Simulation summary

crystal  symmetry  system  functional  remark  result
A-lanthanum oxide  -  Zn replacing La  DD-RSH-CAM  a further charge may be stable; this method missed its lab check  highest stable charge state 1 e; minimum stable charge q_min -3 e
wurtzite InN  P63mc  Hf on In's site  DD-RSH-CAM  a further charge may be stable; this method missed its lab check  highest stable charge state 1 e; minimum stable charge q_min 0.00 e
zinc-blende gallium phosphide  -  S replacing P  DD-RSH-CAM  this method missed its lab check  highest stable charge state 1 e; minimum stable charge q_min 0.00 e
ZrO2  P42/nmc  Ru on Zr's site  r2SCAN with HSE06 band edges  a further charge may be stable  highest stable charge state 4 e; minimum stable charge q_min -4 e
monoclinic HZO  No. 4  Sb replacing Hf, ordered phase of the alloy  DD-RSH-CAM  this method missed its lab check  highest stable charge state 1 e; minimum stable charge q_min -1 e
ferroelectric LiTaO3  R3c  interstitial Zn  r2SCAN with HSE06 band edges  a lower state may be missing; the guest may have taken a host atom's site; a further charge may be stable  highest stable charge state 2 e
rutile germanium dioxide  No. 136  Ta replacing Ge  r2SCAN with HSE06 band edges  a further charge may be stable; this method missed its lab check  highest stable charge state 1 e; minimum stable charge q_min 0.00 e
GeSi3  P-4m2  In on Si's site, an ordered alloy, on the 2g site with 2 Si + 2 Ge neighbours at a mean 2.38 Å  DFT-HSE06  this method missed its lab check  highest stable charge state 0.00 e; minimum stable charge q_min -1 e
bromellite (beryllium oxide)  -  Ti replacing Be  r2SCAN with HSE06 band edges  a further charge may be stable; this method missed its lab check  highest stable charge state 2 e; minimum stable charge q_min -4 e
2H-tungsten disulfide  No. 194  Ir replacing W  r2SCAN+rVV10 with HSE06 band edges  -  highest stable charge state 1 e; minimum stable charge q_min -1 e
monoclinic tungsten trioxide  No. 14  F replacing O, 4e Wyckoff site, 2 W neighbours, mean distance 1.91 Å  r2SCAN with HSE06 band edges  a further charge may be stable; this method missed its lab check  highest stable charge state 1 e; minimum stable charge q_min 0.00 e
zinc-blende GeSi  -  Co replacing Ge  r2SCAN with HSE06 band edges  a charge may not be stable; this method missed its lab check  highest stable charge state 1 e; minimum stable charge q_min -2 e
cubic gallium arsenide  -  Cl replacing As  r2SCAN with HSE06 band edges  -  highest stable charge state 2 e; minimum stable charge q_min 0.00 e
zinc-blende AlP  F-43m  Fe on Al's site  DD-RSH-CAM  a further charge may be stable; this method missed its lab check  highest stable charge state 0.00 e; minimum stable charge q_min -1 e
monoclinic Al3N4Y  No. 8  W replacing Al, ordered-alloy cell, site 2a, N coordination number 4, mean interatomic distance to these N atoms 1.96 Å  DFT-HSE06  -  highest stable charge state 3 e; minimum stable charge q_min -1 e
h-BN  P63/mmc  interstitial Si  DD-RSH-CAM  a lower state may be missing; this method missed its lab check  highest stable charge state 4 e; minimum stable charge q_min -3 e
β-molybdenum disilicide  -  As replacing Si  DD-RSH-CAM  a further charge may be stable; this method missed its lab check  highest stable charge state 1 e; minimum stable charge q_min 0.00 e
rutile SnO2  P42/mnm  Li on Sn's site  DD-RSH-CAM  a further charge may be stable  highest stable charge state 0.00 e; minimum stable charge q_min -3 e
ferroelectric orthorhombic hafnium oxide  -  F interstitial  DFT-HSE06  a lower state may be missing; this method missed its lab check  highest stable charge state 1 e; minimum stable charge q_min -1 e
tetragonal PbTiO3  P4mm  interstitial As  r2SCAN with HSE06 band edges  a lower state may be missing; a further charge may be stable  highest stable charge state 5 e; minimum stable charge q_min -1 e
cubic strontium titanate  -  Cr replacing Sr  DD-RSH-CAM  a further charge may be stable; this method missed its lab check  highest stable charge state 3 e; minimum stable charge q_min 0.00 e
monoclinic Al7InN8  No. 8  Ti replacing Al, ordered-alloy cell, site 4b, N coordination number 4, mean interatomic distance to these N atoms 1.90 Å  DD-RSH-CAM  this method missed its lab check  highest stable charge state 1 e
gold adatom on a single layer of SnO in vacuum, with no substrate  -  -  DFT-HSE06  -  most positive stable charge state 1 e; most negative thermodynamically stable charge -1 e
cubic magnesium oxide  No. 225  Al replacing Mg  DFT-HSE06  this method missed its lab check  highest stable charge state 1 e; minimum stable charge q_min 0.00 e